Calculated properties

r2SCAN meta-GGA predicts that LaRhCN (P4/nmm, #129) (remark: elastically unstable) has a ρ of 8.17 g/cm3.
r2SCAN meta-GGA gives Ba$_{2}$AuZn$_{3}$Sn$_{4}$ (P$\bar{4}$m2, #115) a ρ of 7.37 g/cm3.
r2SCAN meta-GGA predicts that Ag$_{3}$PdF$_{8}$ (C222, #21) (remark: elastically unstable) has a ρ of 4.68 g/cm3.
r2SCAN meta-GGA gives Ba$_{2}$SrWO$_{6}$ (I4/m, #87) a ρ of 6.74 g/cm3.
r2SCAN meta-GGA predicts that HfMnRhPt (I$\bar{4}$m2, #119) (remark: elastically unstable) has a ρ of 13.6 g/cm3.
r2SCAN meta-GGA gives K3Nb3Si2O13 (P-62c) a ρ of 3.89 g/cm3.
r2SCAN meta-GGA gives TlBa2CuHgO5 (I4mm) a ρ of 7.75 g/cm3.
r2SCAN+U predicts that V3Sb(PO4)4 (Pm) has a ρ of 3.64 g/cm3.
r2SCAN meta-GGA gives LaCu(SO$_{4}$)$_{2}$ (P$\bar{3}$m1, #164) (remark: elastically unstable) a ρ of 4.01 g/cm3.
r2SCAN meta-GGA predicts that Cu$_{3}$Al (R$\bar{3}$m, #166) has a ρ of 7.40 g/cm3.
r2SCAN+U predicts that UPuO4 (R-3m) has a ρ of 11.3 g/cm3.
r2SCAN meta-GGA predicts that V$_{2}$H (I4$_{1}$/amd, #141) (remark: elastically unstable) has a ρ of 6.00 g/cm3.